First-principles data

With RPBE on rescaled r2SCAN geometries, we obtain for the substitutional Al-Cl pair (both on Mo sites) in cubic molybdenum [Im-3m] (108-site cell, d = 3.07 Å (sites 2.73 Å apart), no host neighbours in common) (remark: the same calculation in r2SCAN missed its lab check on indium's pairs in Cu and Ag; may not be converged with the k-mesh) a binding energy (positive if they attract) of -0.062 eV.